Calculated properties

At the r2SCAN level, crystalline Mo3WC4 on amorphous ZrO2 with 2 O/nm² between them (remark: a learned potential made the glass; this method failed its lab check) shows an EWF of 4.748 eV. At the r2SCAN+rVV10 level, a film of LaH$_{2}$(111) on Ta$_{6}$S(001) shows a shortest nearest-neighbour distance across the interface of 1.94 Å. At the HSE06+SOC level, GaAs0.0625Sb0.9375/AlSb on InP0.5625Sb0.4375(001) shows a conduction band offset E$_{c}$(second layer) − E$_{c}$(first layer) of 0.666 eV, a valence band offset E$_{v}$(first layer) − E$_{v}$(second layer) of 0.506 eV, a calculated band gap of the first layer of 0.370 eV and a calculated band gap of the second layer of 1.541 eV. According to r2SCAN+rVV10 with HSE06 band edges, Fm-3m BaO(100) on I-4 InPS4(100) has a valence band offset E$_{v}$(film) − E$_{v}$(substrate) of 1.48 eV and a conduction band offset E$_{c}$(film) − E$_{c}$(substrate) of 1.24 eV. At the r2SCAN+rVV10 level, a film of HfN(100) on SiO$_{2}$(110) (I-42d) (remark: this method failed a lab check: work of separation) shows a work of separation W$_{sep}$ of 1.25 J/m². At the r2SCAN with HSE06 band edges level, the AlGaAs$_{2}$(001)/Zr$_{3}$Au interface (remark: this method failed its lab check) shows an n-type barrier height of 0.69 eV and a p-type barrier height of 1.05 eV. At the r2SCAN+rVV10 with HSE06 band edges level, the MgGeAs$_{2}$(110)/CdGeAs$_{2}$(110) heterojunction, coincidence cell 3 (remark: this method missed its lab check) shows a valence band offset E$_{v}$(film) − E$_{v}$(substrate) of -0.31 eV and a conduction band offset E$_{c}$(film) − E$_{c}$(substrate) of 0.75 eV. At the r2SCAN+rVV10 level, a film of cubic La(111) on Li$_{2}$S(110) (remark: this method failed a lab check: work of separation) shows a work of separation W$_{sep}$ of 0.97 J/m². According to r2SCAN+rVV10, C2/m Ni3Sn4(001) on Fm-3m LaN(100) (remark: this method failed a lab check: work of separation) has a work of separation W$_{sep}$ of 1.36 J/m². According to HSE06, the ZnSe(100)/MgGeP$_{2}$(001) heterojunction (remark: not checked against measurements) has a valence band offset E$_{v}$(film) − E$_{v}$(substrate) of 0.09 eV and a conduction band offset E$_{c}$(film) − E$_{c}$(substrate) of 0.35 eV. According to r2SCAN, ScSi on GaAs(001) has an interface energy per unit area of 0.16 J/m². At the r2SCAN+rVV10 with HSE06 band edges level, Cmcm Sr2Ta2O7(010) on Pnnm OsP2(101) shows a valence band offset E$_{v}$(film) − E$_{v}$(substrate) of -3.63 eV and a conduction band offset E$_{c}$(film) − E$_{c}$(substrate) of -0.65 eV. At the r2SCAN+rVV10 level, Re(0001) on Al2O3(100) (β-gallia structure) (remark: this method failed a lab check: a work of adhesion's change between two substrates) shows a work of separation W$_{sep}$ of 0.74 J/m², an adhesion work (no more than twice the surface energy of the metal) of 0.74 J/m² and a contact angle (CA) of 140 deg. At the r2SCAN+rVV10 level, P63/mmc InSe(0001) on P63/mmc MnTe(0001) shows a work of separation W$_{sep}$ of 0.18 J/m², a shortest nearest-neighbour distance across the interface of 4.00 Å and an interface dipole barrier of 0.12 eV. According to r2SCAN+rVV10 with HSE06 band edges, the Ag$_{3}$PO$_{4}$(110)/LiZnN(110) heterojunction has a valence band offset E$_{v}$(film) − E$_{v}$(substrate) of -1.05 eV and a conduction band offset E$_{c}$(film) − E$_{c}$(substrate) of -1.18 eV. At the r2SCAN+rVV10 with HSE06 band edges level, the TaB$_{2}$(10-12)/CuAlS$_{2}$(110) interface (remark: this method failed a lab check: a barrier's change between two metals on one substrate) shows an n-type barrier height of 1.46 eV and a p-type barrier height of 1.68 eV. At the r2SCAN+rVV10 with HSE06 band edges level, the AlInAs$_{2}$(100) [zincblende (110)]/CuInSe$_{2}$(110) heterojunction (remark: not checked against measurements) shows a valence band offset E$_{v}$(film) − E$_{v}$(substrate) of 0.18 eV and a conduction band offset E$_{c}$(film) − E$_{c}$(substrate) of 0.83 eV. At the r2SCAN+rVV10 with HSE06 band edges level, monolayer MoTe$_{2}$ stacked on monolayer PtSeTe (remark: this method failed a lab check: barrier for holes) shows a valence band offset E$_{v}$(bottom layer) − E$_{v}$(top layer) of 0.301 eV. According to r2SCAN+rVV10, a film of LaOCl(001) on SrBi$_{2}$O$_{4}$(100) has a work of separation W$_{sep}$ of 0.23 J/m², a shortest nearest-neighbour distance across the interface of 3.49 Å and an interface dipole barrier of 0.24 eV. At the r2SCAN level, the interface between Pt$_{3}$Sc and HfO$_{2}$ (remark: a learned potential made the glass; this method failed a lab check: effective work function on HfO₂) shows an EWF of 4.511 eV. At the r2SCAN+rVV10 level, a film of CaZrO$_{3}$(010) on Cu(100) (remark: this method missed its lab check) shows a bulk static ε$_{r}$ of the film material along the surface normal of 49.4 and an optical dielectric constant of the film's bulk crystal along the film normal of 4.23. At the r2SCAN+rVV10 with HSE06 band edges level, the Zr$_{2}$Si(101)/Ge$_{2}$ON$_{2}$(110) interface (remark: this method failed a lab check: a barrier's change between two metals on one substrate) shows an n-type barrier height of 1.42 eV and a p-type barrier height of 3.04 eV. At the r2SCAN level, the ZnO(000-1)/Mg$_{3}$La interface shows an interface energy per unit area of -7.07 J/m². At the r2SCAN level, Sn-doped Al at 600 K shows a free energy of grain boundary segregation of -0.684 eV, a lowest site segregation energy ΔE$_{seg}$ of -0.892 eV and a lattice volume expansion per solute atom of 11.109 Å3. According to r2SCAN with HSE06 band edges, the GaN(0001)/LaPt$_{2}$ interface (remark: this method failed its lab check) has an n-type barrier height of 1.10 eV and a p-type barrier height of 2.05 eV. At the dielectric-dependent PBE0 level, Be$_{0.4}$Ca$_{0.6}$O on top of GaN (remark: a learned potential made the glass) shows a calculated energy gap of the insulator of 5.756 eV. According to r2SCAN+rVV10, a film of Cs$_{2}$O(0001) on BaB$_{2}$O$_{4}$(11-20) has a work of separation W$_{sep}$ of 0.61 J/m², a shortest nearest-neighbour distance across the interface of 2.43 Å and an interface dipole barrier of -1.33 eV. At the r2SCAN+rVV10 with HSE06 band edges level, monolayer WSe2 on Rh(111) (remark: this method failed a lab check: a barrier's change between two contacts, against spectra) shows an n-type barrier height of 0.966 eV and a p-type barrier height of 0.783 eV. According to HSE06 with r2SCAN's spin-orbit shift, SnS2 on WS2 has a calculated band gap of the bottom layer of 2.044 eV and a calculated band gap of the top layer of 2.457 eV. According to r2SCAN with HSE06 band edges, the AlP(110)/TiN interface (remark: this method failed a lab check: a barrier's change between two contacts on one III–V crystal; this method failed a lab check: a barrier's change between two nitrides or other such compounds on Si or Ge) has an n-type barrier height of 0.38 eV and a p-type barrier height of 1.88 eV. According to r2SCAN+rVV10, a film of ScAl$_{3}$(110) on Sb$_{2}$Se$_{3}$(100) has a shortest nearest-neighbour distance across the interface of 2.64 Å and an interface dipole barrier of -0.92 eV. According to r2SCAN, the CdTe(001)/CoAl interface has an interface energy per unit area of 1.15 J/m².